compound, symmetry, system, method, remark, result
rutile tin(IV) oxide, P42/mnm, "substitutional Ir on the Sn site, charge +1, spin 1, about D2h symmetry, nucleus: Sn with 6 O at 2.06 to 2.07 Å, 4.77 Å from the atom with the most spin, mean of 4 alike", DFT-HSE06, -, net spin on the atom (in its Voronoi cell) 0.000 electrons
beta-trisilicon tetranitride, -, "substitutional Ir on the Si site, charge -1, spin 1, about Cs symmetry, nucleus: Si with 4 N at 1.66 to 1.73 Å, 3.17 Å from the atom with the most spin", r2SCAN on HSE06 geometries, the ground state is unsure, net spin on the atom (in its Voronoi cell) 0.022 electrons
β-gallium sesquioxide, C2/m, "pair made of substitutional Li on the Ga site and substitutional Fe on the Ga site, charge -1, spin 2, on the Ga site with 4 O at a mean 1.84 Å and the Ga site with 6 O at a mean 2.00 Å, about C1 symmetry, nucleus: Fe with 6 O at 1.70 to 2.12 Å, part of the defect and with the most spin", DD-PBE0 on HSE06 geometries, -, net spin on the atom (in its Voronoi cell) 3.583 electrons
hafnium(IV) oxide, Pca21, "pair made of substitutional Y on the Hf site and substitutional F on the O site, charge +1, spin 1/2, on the O site with 3 Hf at a mean 2.10 Å, about C1 symmetry, nucleus: Hf with 7 O at 2.04 to 2.22 Å, 2.17 Å from the atom with the most spin", DD-PBE0 on HSE06 geometries, the electron may be partly the host's own, net spin on the atom (in its Voronoi cell) -0.017 electrons
diamond cubic elemental silicon, -, "pair made of substitutional Au and substitutional Al, charge 0, spin 1, about C3v symmetry, nucleus: Si with 3 Si at 2.34 to 2.37 Å and 1 Al at 2.43 Å, 4.05 Å from the atom with the most spin, mean of 3 alike", r2SCAN on HSE06 geometries, the ground state is unsure, net spin on the atom (in its Voronoi cell) 0.036 electrons
wurtzite gallium mononitride, -, "pair made of substitutional Mn on the Ga site and substitutional Al on the Ga site, charge 0, spin 2, about Cs symmetry, nucleus: Ga with 4 N at 1.95 Å, 3.18 Å from the atom with the most spin, mean of 2 alike", PBEsol on HSE06 geometries, -, net spin on the atom (in its Voronoi cell) 0.013 electrons
4H-carborundum, -, "pair made of substitutional P on the Si site and substitutional Be on the Si site, 4H polytype, charge 0, spin 1/2, on the hexagonal site of Si and the quasi-cubic site of Si, about C1 symmetry, nucleus: C with 4 Si at 1.89 to 1.90 Å, 2.96 Å from the atom with the most spin", r2SCAN on HSE06 geometries, -, net spin on the atom (in its Voronoi cell) 0.063 electrons
monoclinic zirconium(IV) oxide, -, "substitutional Cr on the Zr site, charge +1, spin 1/2, about C1 symmetry, nucleus: Cr with 6 O at 1.62 to 2.28 Å, part of the defect and with the most spin", DD-PBE0 on HSE06 geometries, -, net spin on the atom (in its Voronoi cell) 1.150 electrons
zinc-blende InP, F-43m, "In on P's site, charge +1, spin 3/2, about Td symmetry, nucleus: In with 4 In at 2.84 to 2.85 Å, part of the defect and with the most spin", DFT-HSE06, -, net spin on the atom (in its Voronoi cell) 0.929 electrons; net s spin on the atom (in its PAW sphere) 0.008 electrons; net p spin on the atom (in its PAW sphere) 0.851 electrons; net d spin on the atom (in its PAW sphere) 0.030 electrons
hexagonal lanthanum sesquioxide, -, "pair made of a vacant O site and substitutional Zr on the La site, charge -2, spin 3/2, on the O site with 4 La at a mean 2.39 Å, about C3v symmetry, nucleus: Zr with 3 O at 2.06 Å, part of the defect, 3.42 Å from the atom with the most spin", r2SCAN on HSE06 geometries, -, net spin on the atom (in its Voronoi cell) 0.315 electrons
diamond-cubic germanium, -, "substitutional vanadium, at the measured lattice, charge -1, spin 1, about Td symmetry, nucleus: Ge with 4 Ge at 2.44 to 2.45 Å, 6.19 Å from the atom with the most spin, mean of 12 alike", r2SCAN on HSE06 geometries, -, net spin on the atom (in its Voronoi cell) -0.004 electrons
zinc-blende gallium monophosphide, -, "pair made of substitutional Te on the P site and substitutional O on the P site, charge +1, spin 1/2, about C1 symmetry, nucleus: Ga with 1 O at 1.95 Å, 2 P at 2.34 to 2.37 Å and 1 Te at 2.67 Å, 3.76 Å from the atom with the most spin", DFT-HSE06, this charge is never the stable one, net spin on the atom (in its Voronoi cell) 0.035 electrons; net s spin on the atom (in its PAW sphere) 0.007 electrons; net p spin on the atom (in its PAW sphere) 0.011 electrons; net d spin on the atom (in its PAW sphere) 0.001 electrons
α-aluminum(III) oxide, -, "interstitial Ag, charge 0, spin 1/2, about C3 symmetry, nucleus: Ag with 2 Al at 2.17 to 2.41 Å and 6 O at 2.22 to 2.27 Å, part of the defect, 2.17 Å from the atom with the most spin", DFT-HSE06, this charge is never the stable one, net spin on the atom (in its Voronoi cell) 0.183 electrons; net s spin on the atom (in its PAW sphere) 0.058 electrons; net p spin on the atom (in its PAW sphere) 0.025 electrons; net d spin on the atom (in its PAW sphere) 0.014 electrons; net f spin on the atom (in its PAW sphere) 0.004 electrons
carbon, Fd-3m, "substitutional Cd, charge 0, spin 1, about C3v symmetry, nucleus: Cd with 12 C at 1.89 to 2.57 Å, part of the defect, 1.92 Å from the atom with the most spin", DFT-HSE06, -, net spin on the atom (in its Voronoi cell) 0.219 electrons; net s spin on the atom (in its PAW sphere) -0.021 electrons; net p spin on the atom (in its PAW sphere) 0.261 electrons; net d spin on the atom (in its PAW sphere) 0.134 electrons; net f spin on the atom (in its PAW sphere) 0.018 electrons
HfZrO4, Pc, "Y on Zr's site next to interstitial H, polar orthorhombic phase, Hf and Zr in alternate (001) planes, charge -1, spin 1/2, about C1 symmetry, nucleus: Y with 7 O at 2.15 to 2.36 Å and 1 H at 2.69 Å, part of the defect, 5.09 Å from the atom with the most spin", PBEsol on HSE06 geometries, this charge is never the stable one, net spin on the atom (in its Voronoi cell) 0.004 electrons
cubic yttrium sesquioxide, -, "pair made of substitutional N on the O site and substitutional N on the O site, charge +2, spin 1, about C2 symmetry, nucleus: Y with 4 O at 2.18 to 2.21 Å and 2 N at 2.36 Å, 2.36 Å from the atom with the most spin", DFT-HSE06, -, net spin on the atom (in its Voronoi cell) 0.067 electrons; net s spin on the atom (in its PAW sphere) -0.003 electrons; net p spin on the atom (in its PAW sphere) 0.028 electrons; net d spin on the atom (in its PAW sphere) 0.058 electrons; net f spin on the atom (in its PAW sphere) 0.012 electrons
alpha-quartz SiO2, P3221, "S on O's site next to S on O's site, charge +1, spin 1/2, about C2 symmetry, nucleus: Si with 3 O at 1.59 to 1.60 Å and 1 S at 2.13 Å, 2.13 Å from the atom with the most spin, mean of 2 alike", DFT-HSE06, -, net spin on the atom (in its Voronoi cell) 0.000 electrons; net s spin on the atom (in its PAW sphere) -0.002 electrons; net p spin on the atom (in its PAW sphere) -0.002 electrons
cubic gallium monoarsenide, -, "pair made of interstitial H and substitutional Mg on the Ga site, charge -1, spin 1/2, about Cs symmetry, nucleus: Ga with 4 As at 2.41 to 2.47 Å, 4.86 Å from the atom with the most spin", DFT-HSE06, this charge is never the stable one; not fully relaxed, net spin on the atom (in its Voronoi cell) 0.027 electrons; net s spin on the atom (in its PAW sphere) 0.012 electrons; net p spin on the atom (in its PAW sphere) 0.012 electrons
rutile titanium(IV) oxide, P42/mnm, "substitutional Tc on the Ti site, charge 0, spin 3/2, about D2h symmetry, nucleus: Ti with 6 O at 1.93 to 2.00 Å, 2.98 Å from the atom with the most spin, mean of 2 alike", PBEsol on HSE06 geometries, -, net spin on the atom (in its Voronoi cell) 0.027 electrons
zinc-blende Si0.5Ge0.5, -, "substitutional Co on the Si site, an ordered alloy, charge -1, spin 1, about Cs symmetry, nucleus: Si with 4 Ge at 2.39 to 2.41 Å, 3.92 Å from the atom with the most spin, mean of 2 alike", r2SCAN on HSE06 geometries, -, net spin on the atom (in its Voronoi cell) 0.019 electrons
disilicon dinitride oxide, Cmc21, "pair made of N on the O site and substitutional B on the Si site, charge +1, spin 1/2, about C1 symmetry, nucleus: Si with 1 O at 1.60 Å and 3 N at 1.70 to 1.81 Å, 2.68 Å from the atom with the most spin", DFT-HSE06, -, net spin on the atom (in its Voronoi cell) 0.018 electrons; net s spin on the atom (in its PAW sphere) 0.005 electrons; net p spin on the atom (in its PAW sphere) 0.011 electrons; net d spin on the atom (in its PAW sphere) 0.002 electrons